Simulation summary

| Formula | Space group | Functional | Energy spacing of the two uppermost valence bands [eV] |
|---|---|---|---|
| CaTlF5 | C2/c | r²SCAN | 0.03 |
| AuCs4Br3 | Cmmm | r2SCAN+rVV10 | 0.86 |
| PbPtP2O8 | C2/m | r²SCAN | 0.57 |
| In2MgF4 | C2/c | r²SCAN | 1.95 |
| Ca2Na3SbS6 | C2/m | r²SCAN | 0.00 |
| ScK2Si4O10F | I4/m | r²SCAN | 0.04 |
| C4H14N2O7S2Zn | P-1 | r2SCAN+rVV10 | 0.00 |
| Au3Rb2FrSb2 | R-3m | r2SCAN+rVV10 | 0.21 |
| HfBaGe2O7 | C2 | r²SCAN | 0.08 |
| LiInGa2F8 | P-3 | r²SCAN | 2.56 |
| Dy2NdK3O6 | C2/m | r²SCAN | 0.00 |
| NbTi2K3O8 | P-3m1 | r²SCAN | 0.11 |